First-principles data

1. In2Ni4ReMn (#123): SevenNet-l3i5 (machine-learned potential) (remark: doubtful: the cell and its end members may not have kept one structure) mixing enthalpy with respect to Fm-3m MnNi2In and Fm-3m ReNi2In 30.88 meV/atom